Simulation summary

formula	symmetry	system	functional	remark	result
half-Heusler ZrIrAs	F-43m	-	DFT-r2SCAN	signs depend on the cell's orientation	piezoelectric matrix element d14 (strain-charge form) 3.7 pC/N
AgCuHgS4Si	#82	-	r2SCAN + spin-orbit coupling	The undoped crystal's own electrons and holes change the coefficient by 10 μV/K or more up to 10¹⁸ per cm³ at 600 K and up to 10¹⁹ at 900 K, and the second set's often at heavier doping and lower temperature too. Those values, of which some even have their sign reversed, hang on the gap, and on giving electrons and holes the same relaxation time. r2SCAN usually makes a gap too narrow. HSE06 gives these bands a gap of 1.45 eV	ni at 600 K 1.5e+17 cm^-3; ni at 900 K 2.4e+18 cm^-3
vacancy-ordered double perovskite Cs2I6Te	-	-	r2SCAN+rVV10	-	vibrational contribution to the free energy at 50 K 8 meV atom⁻¹; vibrational contribution to the free energy at 100 K -5 meV atom⁻¹; vibrational contribution to the free energy at 200 K -47 meV atom⁻¹; vibrational contribution to the free energy at 298 K -102 meV atom⁻¹; vibrational contribution to the free energy at 600 K -315 meV atom⁻¹; vibrational contribution to the free energy at 1000 K -657 meV atom⁻¹
Li3LaBi2	P-3m1	-	DFT-r2SCAN	-	mean LO phonon frequency ωLO 21 meV
InPO4	Pnma	-	DFT-r2SCAN	-	root mean square displacement (RMSD) of O along the crystallographic a axis at 298 K 0.092 Å; rms displacement of O along the b axis at 298 K 0.085 Å; u_rms of O along c at 298 K 0.092 Å
Co5O8Sb	#15	-	r2SCAN+U	-	Co RMS displacement per axis at 0 K 0.040 Å; Sb RMS displacement per axis at 0 K 0.029 Å; O RMS displacement per axis at 0 K 0.053 Å
Ag2CdS2Se2Sn	#42	-	r2SCAN+rVV10 and r2SCAN	-	highest thickness-shear piezoelectric coupling K² 4.2 %; maximum e31,f 0.35 C/m²; maximum thin-film energy harvesting figure of merit 1.2 GPa
orthorhombic InLiS2	-	positive charge carriers (holes)	r2SCAN + spin-orbit coupling	-	thermoelectric power (TEP) at 300 K with doping of 1e+18 per cubic centimetre 601 μV K⁻¹; thermoelectric power (TEP) at 300 K with doping of 1e+19 per cubic centimetre 405 μV K⁻¹; thermoelectric power (TEP) at 300 K with doping of 1e+20 per cubic centimetre 222 μV K⁻¹; thermoelectric power (TEP) at 300 K with doping of 1e+21 per cubic centimetre 90 μV K⁻¹
LaCu4P3	P4/nmm	-	DFT-r2SCAN	-	critical temperature Tc (Coulomb pseudopotential μ* = 0.10) 0.00 K; critical temperature Tc (Coulomb pseudopotential μ* = 0.16) 0.00 K
zinc-blende AlN	-	-	DFT-r2SCAN	-	binding energy Eb of the Frohlich hole polaron 208 meV; Fröhlich polaron binding energy Ep (electron) 85 meV
Mn4GeSe8	F-43m	-	DFT-r2SCAN	-	Mn RMS displacement per axis at 0 K 0.048 Å; Ge RMS displacement per axis at 0 K 0.043 Å; Se RMS displacement per axis at 0 K 0.047 Å
Hf2Ni4Sb4Zr	#121	electron transport	r2SCAN + spin-orbit coupling	The undoped crystal's own electrons and holes change the coefficient by 10 μV/K or more up to 10¹⁸ per cm³ at 600 K and up to 10¹⁹ at 900 K, and the second set's often at heavier doping and lower temperature too. Those values hang on the gap, and on giving electrons and holes the same relaxation time. HSE06 gives these bands a gap of 0.87 eV	thermoelectric power (TEP) at 300 K with doping of 1e+18 per cubic centimetre -579 μV K⁻¹; thermoelectric power (TEP) at 300 K with doping of 1e+19 per cubic centimetre -381 μV K⁻¹; thermoelectric power (TEP) at 300 K with doping of 1e+20 per cubic centimetre -192 μV K⁻¹; thermoelectric power (TEP) at 300 K with doping of 1e+21 per cubic centimetre -62 μV K⁻¹
Ba2N3P	#2	-	DFT-r2SCAN	-	Ba RMS displacement per axis at 298 K 0.098 Å; P RMS displacement per axis at 298 K 0.076 Å; N RMS displacement per axis at 298 K 0.103 Å
CrGaMgS4	#74	absolute temperature 300 K	DFT-r2SCAN	-	lattice heat conductivity 6.9 W/m-K; monoisotopic lattice thermal conductivity 7.0 W/m-K; phonon thermal conductivity κph in grains of size 100 nm 3.6 W/m-K; lattice thermal diffusivity 3.6 mm²/s; volumetric heat capacity at constant volume 1.91 MJ/(m³ K); heat-capacity-weighted phonon–phonon linewidth in per cent of frequency 1.6
CsCl-type ITl	-	-	r2SCAN+rVV10	-	Tl–I nearest-neighbor distance 3.62 Å
LuRbSe2	#166	-	r2SCAN+rVV10	-	enthalpy of formation -1.97 eV/atom
A-type Eu2O3	P-3m1	at 600 K	DFT-r2SCAN	-	lattice thermal conductivity along the a axis within a single 100 nm grain 2.7 W/m-K; b-axis lattice thermal conductivity of a single 100 nm grain 2.7 W/m-K; intragranular κ_lat along the c axis (grain size 100 nm) 2.6 W/m-K
Fe2P-type GePd2	-	-	HSE06 + spin-orbit coupling	-	undoped electrical conductivity over relaxation time at 300 K 550 ×10¹⁸ per Ω m s; undoped electrical conductivity over relaxation time at 600 K 550 ×10¹⁸ per Ω m s; undoped electrical conductivity over relaxation time at 900 K 550 ×10¹⁸ per Ω m s
Ag2Al2TeSe3	C2	-	r2SCAN + spin-orbit coupling	-	intrinsic Seebeck coefficient at 900 K with DOS scattering -904 μV K⁻¹
ScInS2	R3m	-	DFT-r2SCAN	-	% change in a per 1% change in cell volume 0.33; relative change in cell parameter c (%) for a relative volume change of 1% 0.35
VO(PO4)	P4/n	-	r2SCAN+rVV10 and r2SCAN	-	electron polaron coupling constant α 3.40; Eb (electron polaron) 322 meV; electron-polaron mass m_pol 6.8 m₀; Frohlich coupling strength for holes 2.93; hole polaron binding energy 274 meV; h⁺ polaron eff. mass 4.3 m₀
CdC10N2H8I2	Cmmm	-	r2SCAN + spin-orbit coupling	-	intrinsic Seebeck coefficient at 900 K 780 μV K⁻¹
TmCuB5O10	Ibam	-	DFT-r2SCAN	-	root mean square displacement (RMSD) of Tm along the crystallographic a axis at 298 K 0.080 Å; rms displacement of Tm along the b axis at 298 K 0.067 Å; u_rms of Tm along c at 298 K 0.053 Å; root mean square displacement (RMSD) of Cu along the crystallographic a axis at 298 K 0.099 Å; rms displacement of Cu along the b axis at 298 K 0.064 Å; u_rms of Cu along c at 298 K 0.061 Å
4H hexagonal perovskite BaO3Rh	-	-	DFT-r2SCAN	has imaginary modes; may be too low, without LO-TO splitting	highest phonon frequency ω_max 623 cm-1